Simulation summary

Within B3LYP-D4/C-PCM, the intermediate in the aqueous cleavage of the Si-O bond of Si(OH)2-O in the ring Si(OH)2O(Si(OH)2O)2 (a cluster model of strained SiO2) by H3PO4 (3 further explicit waters, etchant at 1 mol/L, associative path; at this point: adduct) is found to have an interatomic distance r(Si-O) for the bond to the departing group of 1.662 angstrom.
An In atom (bonded to 5 O; to 6 O without the defect; 2.50 Å from the defect) at an O vacancy holding one H (charge +1; as H on metal; the missing O was bonded to 2 In and 1 Ga; nearest metals Ga at 1.9 Å, In at 2.1 Å, In at 2.5 Å, Ga at 3.5 Å and In at 3.5 Å) in melt-quenched amorphous InGaZnO$_{4}$ (quench rate 270 K/ps) was studied in DFT (r2SCAN) (remark: not checked against measurements; a learned potential made the glass; without the cell's charged background, about 0.2 eV higher per unit of positive charge; with the core hole its sign may differ), where its initial-state In 1s core-level shift (CLS) from the mean In binding energy in the defect-free film equals 0.11 eV and its initial-state In 1s core-level shift (CLS) from the same atom's binding energy in the pristine structure equals 0.35 eV.
Within DFT-PBEsol, rutile-type TiO$_{2}$ ((101) film at +3% biaxial strain, space group P1, the ideal rutile cell's axes) (remark: not checked against measurements) is found to have a unit-cell dimension a of 4.682 angstrom, a lattice parameter b of 4.731 angstrom, a lattice constant c of 2.923 angstrom, a volume per formula unit of 32.35 Å^3 and a largest deviation of α, β or γ from 90° of 2.3 degrees.
Within r2SCAN+rVV10, AlMe3 adsorbed on bare β-Si3N4(10-10) (coverage 0.76 per nm², reacted: split into AlCH3 (on N) and 2 × CH3 (on Si), 2 Al-C bonds opened) (remark: not checked against measurements; counts from the monomer, though the vapour can be largely dimers) is found to have an energy of reactive adsorption from the gas phase, negative for exothermic adsorption of -8.30 eV.